Computed values

HSE06 ΔSCF on r2SCAN geometries run on reduced-density amorphous InGaZnO₄ (ρ = 4.75 g cm⁻³), Zn atom (neighbours O at 1.85, 1.96 and 2.03 Å; H at 1.71 Å; nearest metal Zn at 2.50 Å; 1.71 Å from the defect) at an O vacancy holding two H (charge 0; as two H on metals; the missing O was bonded to 1 In and 3 Zn; nearest metals Zn at 1.9 Å, In at 2.0 Å, Zn at 2.1 Å, Zn at 2.9 Å and Zn at 3.1 Å) (remark: not checked against measurements; a learned potential made the glass) finished: core-level Zn 2p binding-energy shift (relative to its element's mean in the defect-free film) = -0.54 eV